Computed values

| Compound | Space group | System | Method | Remark | Result |
|---|---|---|---|---|---|
| monoclinic Rb2CaZn2Se2S2 | Cm, No. 8 | - | hybrid DFT (HSE06) | - | ⟨d_NN⟩ for Se 2.466 Å; ⟨d_NN⟩ for S 2.361 Å |
| hexagonal CoGa2Al6(10-10) surface | P-62m, No. 189 | 5.9 Å thick film | HSE03 | doubtful: it includes the strain energy of another functional's geometry | γ_surf 1.0 J m-2 |
| half-Heusler TiPtGe | F-43m, No. 216 | Re-on-Ge substitution (ReGe), 1-in-8 replacement | PET-OMat-S (machine-learned potential) | - | ΔE_sub 4.1 eV |
| Ir3Cu4Al3 | P2/m | (100) surface, 5.6 Å film | DFT (PBEsol) | - | γ_surf 2.1 J m-2 |
| hexagonal Y3IrCuNiAl3 | P-6, No. 174 | - | DFT (r2SCAN) | - | calculated energy gap 0.0 eV |
| Ca2PdAu | - | film with its surfaces parallel to the (010) planes, ≈9-Å-thick layer with the outermost Au substituted by Pt, indices in the ordered crystal's lattice basis | DFT (r2SCAN) | - | density of states within about 0.2 eV of the Fermi energy 0.311 states/eV per atom |
| tetragonal Zr5FeZn4 | P4/mmm, No. 123 | - | r²SCAN+rVV10 | - | average volume per atom 18 Å³ per atom |
| orthorhombic thallium(I) fluoride(010) surface | Pmmn, No. 59 | 13.3 Å thick film | DFT (PBEsol) | - | ionization potential (IP) 5.4 eV |
| Ba3SrMg8 | R3m | Sn substituting for Mg (site 4 of 4), 1 in 32 | DFT (r2SCAN) | - | density of states within about 0.4 eV of the Fermi energy 0.785 states/eV per atom |
| triclinic Y4Mg6Si3Ge | P1, No. 1 | - | DFT (r2SCAN) | - | formation energy per atom -0.5 eV per atom |
| In4NAs2Sb | R3m | neutral Sb-on-In antisite (next to 1 As and 3 N), 32-atom cell, from the pure elements | r²SCAN+SOC | doubtful: it includes the strain energy of another functional's geometry | E_form 1.1 eV |
| monoclinic Sc8RuCu2(110) surface | C2/m, No. 12 | 4.5 Å thick film | DFT (r2SCAN) | - | mean NN distance 2.544 Å; slab thickness between the outermost nuclei 3.856 Å; smallest interatomic separation 2.475 Å |
| orthorhombic As5P | Aem2, No. 39 | atomically thin sheet, 1-layer slab | DFT (LDA) | doubtful: the gap is so narrow that the bands may be crossed or inverted | calculated E_g (direct) 0.171 eV |
| SrCaZnN2 | I4mm | - | DFT (PBEsol) | - | Voigt–Reuss–Hill shear modulus 40.67 GPa; VRH-averaged elastic modulus E 104.0 GPa; single-crystal elastic constant C11 136.4 GPa; single-crystal elastic constant C12 33.96 GPa; single-crystal elastic constant C13 43.52 GPa; single-crystal elastic constant C33 202.7 GPa |
| Cs2BaCd2Te4 | C2/m | - | DFT (r2SCAN) | - | average volume per atom 43 Å³ per atom |
| triclinic Ag4Te11SI4 | P1, No. 1 | dopant pair: middle | DFT (PBEsol) | doubtful: it relaxed to a cell whose proportions differ from the given one's by over 8% | E(pair) − E(isolated defects) -0.019 eV |
| orthorhombic CoPt3 | Pmmm, No. 47 | Zn-on-Pt substitution (ZnPt) (next to 4 Co and 8 Pt), 16.7% Zn-doped | DFT (r2SCAN) | - | cell parameter a 2.712 Å; doped-site bond distance d_avg, averaged over the 12 nearest neighbours 2.709 Å; relative change in volume per atom -1.692 % |
| CsScCdBr6 | P312 | - | HISS | - | calculated largest E_g near the Fermi energy 4.878 eV; calculated HOMO-LUMO gap 4.878 eV |
| Ba2Ta2O7 | C2/m | (110) surface, 12.4 Å film | DFT (r2SCAN) | - | ionization potential (IP) 6.3 eV |
| trigonal Sr3PtIn3Sn2 | P31m, No. 157 | neutral Sn on the In site (SnIn), supercell size: 27 atoms | DFT (r2SCAN) | - | average outward relaxation of the first-neighbor shell around the defect 0.008 Å; maximum host-atom displacement Δr_max 0.037 Å |
| tetragonal LaNb2Al4 | I4/mmm, No. 139 | neutral La on the Nb site (LaNb), 28-atom supercell, elemental reference states | DFT (PBEsol) | - | E_form 1.2 eV |
| hexagonal Zr6Sn2Ge | P-62m, No. 189 | - | SevenNet-0 (machine-learned potential) | - | average volume per atom 22 Å³ per atom |
| tetragonal VRh3Ga2 | P4/mmm, No. 123 | Cd-on-Ga substitution (Cd(Ga)), 1-in-8 replacement | DFT (PBEsol) | - | density of states within about 0.4 eV of the Fermi energy 0.617 states/eV per atom |
| monoclinic CaMg8Rh4 | C2/m, No. 12 | neutral vacant Mg site (VMg) (next to 1 Ca, 5 Mg and 4 Rh), supercell size: 26 atoms | DFT (r2SCAN) | - | average outward relaxation of the first-neighbor shell around the defect -0.087 Å; maximum host-atom displacement Δr_max 1.804 Å |
| tetragonal Ra2AuInO4 | P4/mmm, No. 123 | Mg-on-Au substitution (MgAu), 1-in-4 replacement | DFT (r2SCAN) | doubtful: the cell's symmetry or starting geometry may have kept it from a lower structure | doped-site bond distance d_avg, averaged over the 2 nearest neighbours 1.878 Å |
| trigonal RbMgCrF6(11-20) surface | P312, No. 149 | 5.2 Å thick film | hybrid DFT (HSE06) | - | calculated energy gap 4.6 eV |
| ordered Zr0.25Ti0.75Te2 | - | I-on-Te substitution (ITe) (next to 3 Ti) in a sheet, 1-in-24 replacement | DFT (r2SCAN) | - | cell parameter a 7.708 Å; height difference Δz between the highest and lowest atoms 3.481 Å; doped-site bond distance d_avg, averaged over the 3 nearest neighbours 2.915 Å; change in the in-plane area per atom 0.143 % |
| Sc3InAl4N8 | Cm | Sn substituting for Al (site 4 of 4), 1 in 8 | DFT (r2SCAN) | - | cell parameter a 20.14 Å; b lattice parameter 3.066 Å; lattice constant c 5.342 Å; doped-site bond distance d_avg, averaged over the 6 nearest neighbours 2.193 Å; relative change in volume per atom 2.150 % |
| Ca2Cu3 | P-3m1 | (10-10) surface, 10.6 Å film | DFT (r2SCAN) | doubtful | density of states within about 0.2 eV of the Fermi energy 0.596 states/eV per atom |
| rhombohedral RbLaTl2I6 | R3, No. 146 | neutral vacant Tl site (VTl) (site 2 of 2), supercell size: 30 atoms | DFT (PBEsol) | - | calculated largest E_g near the Fermi energy 2.606 eV; calculated HOMO-LUMO gap 0.000 eV |
| rhombohedral Nb3N2 | R-3c, No. 167 | - | DFT (r2SCAN) | - | formation energy per atom -1.1 eV per atom |
| orthorhombic SrMg4Ga2 | Cmmm, No. 65 | - | HISS | - | density of states within about 0.4 eV of the Fermi energy 0.322 states/eV per atom |